Calculated properties

compound	case	method	remark	absolute IR intensity A per cell (E ∥ surface, both directions summed) [km/mol]
OH-terminated α-cristobalite SiO2(101) with 4.9 single Si-OH groups per nm²	band of the antisymmetric deformation of CH3 bonded to C (4 modes per cell) at the reacting site after the step O-H* + Ru(EtCp)(dmpd) → O-Ru(dmpd)* + EtCpH (dmpd = 2,4-dimethylpentadienyl), cell area 1.6 nm²	PBEsol	not checked against measurements; the product may have lower forms; rough, from few k-points	35